Calculated properties

an O vacancy in amorphous In-Zn oxide (In:Zn = 5:1) (174-atom sample no. 1, Fermi level at the conduction band minimum, against ½O2) was studied in HISS (remark: a learned potential made the glass; not checked against measurements), where its lowest formation energy plus long-range migration barrier (charge +2) equals 3.34 eV. Fe substituting for Al at the (110) antiphase boundary in nickel monoaluminide (NiAl) [Pm$\bar{3}$m, cubic] (with a shift of 1/2[1-11], after sliding sideways from the ideal structure) was studied in r2SCAN (remark: not checked against measurements), where its segregation energy (on the site nearest the fault plane, negative if bound) equals -0.111 eV. The point defect Sb$_{\mathrm{N}}$ in beta-trisilicon tetranitride (on the N site with 3 Si neighbours at a mean 1.74 Å, net spin 0 μB at charge +4 and 1 μB at charge +3) was studied in HISS (remark: it has rearranged away from the named sites; an unsure charge correction; such values missed their lab check), where its vertical emission energy if radiative (electron capture at charge +4) equals 5.22 eV and its vertical photoionization energy (hole release from charge +4) equals 1.41 eV. Within HSE06, the B$_{\mathrm{Si}}$-Al$_{\mathrm{Si}}$ associate in diamond cubic elemental silicon (charge -1, spin 1/2, about C3v symmetry, nucleus: Al with 1 B at 2.28 Å and 3 Si at 2.46 Å, part of the defect, 2.28 Å from the atom with the most spin) (remark: probably depends on the cell's size; the isotropic part lacks core polarization) is found to have an isotropic ²⁷Al hyperfine coupling a of 20.4 MHz and an axial ²⁷Al hyperfine coupling b (A∥ = a + 2b) of 17.7 MHz. Within r2SCAN, P substitution for Ni at the coincidence-lattice interface between NiAl(110) and O-terminated α-quartz SiO$_{2}$(0001) (substituting on the most open Ni site, one solute atom per 1.74 nm², matched at 15:8 surface cells, rotated by 30°, SiO2 strained by 2.9% and 0.8%) (remark: not checked against measurements; an idealized interface, with no sites tried inside the SiO2; the partner has distorted) is found to have a segregation energy from a substitutional site in bulk NiAl (negative if bound) of -2.39 eV. Within r2SCAN, an O atom (bonded to 2 In and 1 Ga; 3.50 Å from the defect) at an O vacancy holding one H (charge +1; as H on metal; the missing O was bonded to 2 In and 1 Ga; nearest metals Ga at 1.9 Å, In at 2.4 Å, In at 2.9 Å, Zn at 3.3 Å and Zn at 4.0 Å) in amorphous InGaZnO4 of low density (4.75 g/cm³) (remark: such values missed their lab check; a learned potential made the glass) is found to have a quadrupole coupling C_Q of ¹⁷O of 5.03 MHz and a field-gradient asymmetry η of 0.48. InP (F-43m) with Si on 1.56% of the P sites (3.1×10²⁰ cm⁻³) (periodic array of neutral dopants, at the undoped r2SCAN+rVV10 lattice, no spin-orbit coupling) was studied in TASK on r2SCAN geometries (remark: the same calculation in HSE06 missed its lab check), where its computed change in the band gap on doping (between the host-like band edges) equals -0.075 eV. Sc on Hf's site in monoclinic HfO2 [P21/c] (charge -1, no free-carrier scattering, averaged over directions) was studied in r2SCAN + T-matrix and Boltzmann transport (remark: this method missed its lab check on dopants that give free carriers; the defect's scattering is probably a little low; the host's anharmonic force constants fit less well than usual), where its threshold defect concentration (lowering the lattice thermal conductivity at 300 K by 10%) equals 1.7e+20 cm⁻³. Within r2SCAN+rVV10, the reaction iPrOH → C3H7O* + H* (by C-H scission; iPrOH = isopropanol) on bare (111) face of copper (0.88 nm² cell) (remark: a structure isn't fully relaxed) is found to have a Bader charge of the reacting Cu atom at the transition state of 0.10 e, a Bader charge of the reacting C atom at the transition state of 0.59 e and a Bader charge of the reacting H atom at the transition state of -0.28 e. the homogeneous gas-phase silylation step InCl$_{3}$ + Si$_{2}$H$_{6}$ → In(SiH$_{3}$)Cl$_{2}$ + SiH$_{3}$Cl was studied in transition-state theory with Eckart tunneling on CCSD(T)//ωB97X-D3(BJ) (remark: not checked against measurements; its basis overbinds saddles with such heavy atoms, so the barrier is probably too low), where its log10 of the rate constant in cm³ molecule⁻¹ s⁻¹ (100 °C, high-pressure limit) equals -29.9, its log10 of the rate constant in cm³ molecule⁻¹ s⁻¹ (200 °C, high-pressure limit) equals -26.6, its log10 of the rate constant in cm³ molecule⁻¹ s⁻¹ (300 °C, high-pressure limit) equals -24.4 and its log10 of the rate constant in cm³ molecule⁻¹ s⁻¹ (400 °C, high-pressure limit) equals -22.8. Within rev-vdW-DF2, the reaction TiCpCl3(g) + 21/2 SiH2Cl2(g) → TiSi2(s) + CpH(g) + 7 SiHCl3(g) + 3/2 SiCl2(g) + 13/2 H2(g) (remark: this method missed its lab check, putting depositions too far uphill) is found to have an electronic reaction energy of 2.25 eV, a reaction free energy with each gas at 1 bar (200 °C) of -0.18 eV, a reaction free energy with each gas at 1 bar (300 °C) of -0.62 eV and a reaction free energy with each gas at 1 bar (400 °C) of -1.07 eV. Within HSE06 (partly with r2SCAN force constants) + T-matrix and Boltzmann transport, the point defect Be$_{\mathrm{Si}}$ in zinc-blende GeSi [F$\bar{4}$3m, cubic] (ordered model, charge -2, no free-carrier scattering, 1e20 defects/cm³) (remark: the same calculation in r2SCAN missed its lab check on dopants that give free carriers; the change in the bonds probably reaches beyond the atoms calculated; the real, disordered material conducts heat much less well) is found to have a mean phonon-defect scattering rate (0.5 THz) of 0.0040 ns⁻¹, a mean phonon-defect scattering rate (1 THz) of 0.063 ns⁻¹, a mean phonon-defect scattering rate (1.5 THz) of 0.34 ns⁻¹, a mean phonon-defect scattering rate (2 THz) of 1.4 ns⁻¹, a mean phonon-defect scattering rate (3 THz) of 17 ns⁻¹ and a mean phonon-defect scattering rate (4 THz) of 15 ns⁻¹.